compound; space group; system; method; remark; result
molybdenite (MoS2); #194; -; r²SCAN+rVV10 with HSE06 band edges; -; "p-type doping limit above the VBM -1.69 eV; n-type doping limit (E_CBM − EF) -1.05 eV"
Ca(N3)2 (011); #70; top layer N, then N, N and Ca, from the bulk band edges; hybrid DFT (HSE06); -; E_vac − E_CBM 2.56 eV
monoclinic ZrO2; #14; (Al_Zr–H_i) defect complex; hybrid DFT (HSE06); shallow levels aren't counted; lowest stable charge state -2 e
NaMo6Cl13; P-1; (001) surface, ending in Cl over Na, from the bulk band edges; hybrid DFT (HSE06); -; E_vac − E_CBM 3.07 eV
tetragonal PbTeO3; -; O_i center, at the chemical potential limit most favorable to the defect; r²SCAN with HSE06 band edges; further charges may be stable; "formation energy at the VBM for charge state +2 -0.36 eV; formation energy at the VBM for charge state +1 0.38 eV; formation energy at the VBM for charge state 0 0.95 eV; formation energy at the VBM for charge state -1 3.50 eV; formation energy at the VBM for charge state -2 5.59 eV"
low quartz (SiO2); -; Pt_Si center; r²SCAN with HSE06 band edges; -; "no. of unpaired e⁻ (charge +2) 0.00; no. of unpaired e⁻ (charge +1) 1; no. of unpaired e⁻ (charge 0) 2; no. of unpaired e⁻ (charge -1) 1; no. of unpaired e⁻ (charge -2) 0.00; no. of unpaired e⁻ (charge -3) 1"
Sc6Ru7Al16 (100); #225; top layer 4 Al, then Sc4Ru3; DFT (r2SCAN); -; work function Φ 3.96 eV
CdPuO2(TeO3)2; #12; -; r²SCAN+rVV10; -; "electron affinity (EA) of a single layer 4.09 eV; net magnetisation M of the isolated layer 2 μB per formula unit; monolayer thickness excluding van der Waals radii 4.70 angstrom; center-to-center distance between adjacent layers in the bulk 6.10 angstrom; shortest interatomic distance between layers 2.85 angstrom"
Y3BiO7; #2; Y_i center, reservoirs: phases into which the host would decompose; r²SCAN with HSE06 band edges; further charges may be stable; formation energy ΔEf with the Fermi level at the center of the bandgap 4.52 eV
BiBO3; P21/c; F on O's site, site 4e at 0.17 0.62 0.47; r²SCAN with HSE06 band edges; further charges may be stable; "0–0 transition energy for hole capture starting from charge state -1 3.12 eV; Franck-Condon shift dFC for capture of a hole by a center of charge -1 1.40 eV; average vibrational quantum for hole capture by a center of charge -1 62 meV; classical activation energy for non-radiative capture of a hole by the defect with charge -1 0.53 eV; emission peak energy for radiative hole capture in charge state -1 1.72 eV; luminescence band width at 300 K for capture of a hole by the defect with charge -1 0.76 eV"
CaCu4In; F-43m; (110) surface, ending in half a plane of Cu over CaCu2In; DFT (r2SCAN); -; E_surf 1.25 J m-2
ThCr2Si2-type BaRh2As2 (101); -; top layer a half layer of Ba, then Rh; DFT (r2SCAN); -; E_surf 0.87 J m-2
KScGe2Br8; #2; -; r²SCAN+rVV10; -; "minimum Ge–Br interatomic distance 2.45 angstrom; minimum Sc–Br interatomic distance 2.58 angstrom; minimum K–Br interatomic distance 3.19 angstrom"
bixbyite In2O3; Ia-3; Ti on In's site next to Zn on In's site; DFT (r2SCAN); the host may rearrange around Ti_In–Zn_In(+2); (+1/+2) defect level above the top of the valence band -0.38 eV
BaAu2O4; #88; Vac_O center; hybrid DFT (HSE06); -; "(-1/0) defect level above the top of the valence band 2.12 eV; (-1/0) defect level below the bottom of the conduction band 0.98 eV; (-2/-1) defect level above the top of the valence band 2.76 eV; (-2/-1) defect level below the bottom of the conduction band 0.34 eV"
CdMgTe (Cd fraction 0.371); #216; random solid solution; r²SCAN+rVV10; -; ΔEf -0.84 eV/atom
Y3Cu4Ge4; Immm; (001) surface, ending in YGe2 over Y and, on the other side, ending in Y over 2 Cu; DFT (r2SCAN); -; "mean E_surf 1.57 J m-2; azimuthally averaged mean surface stress (tensile > 0) 1.4 N/m"
LaAuGa; Imm2; (011) surface, ending in LaGa over Au; DFT (r2SCAN); -; work function Φ 2.97 eV
alpha-AgAlO2; -; Vac_Al⁰ center, Al-rich; DFT (r2SCAN); -; defect formation energy 11.64 eV
Sr3Zn4Ge4 (010); #71; top layer Sr3Zn4Ge4, then Sr3Zn4Ge4; DFT (r2SCAN); -; Δz of surface Sr (positive away from the slab center) -0.10 angstrom
Sr9Sn3O2 (10-10); #164; top layer a half layer of Sr, then SrSnO, 2 Sr and SrSn; DFT (r2SCAN); -; work function Φ 2.41 eV
CrVO4-type VPO4 (001); -; top layer a half layer of V, then O, from the bulk band edges; hybrid DFT (HSE06); -; IP 6.15 eV
BiSb3Te6 (0001); #160; top layer Te, then Sb, Te and Bi, from the bulk band edges; r²SCAN+rVV10; -; E_vac − E_CBM 4.32 eV
HfSiO4; #141; (F_O–H_i) defect complex; PBE0; "the host may rearrange around F_O–H_i(-2); some electrons of F_O–H_i(-4) may be the host's own"; (-4/-2) defect level above the top of the valence band 7.30 eV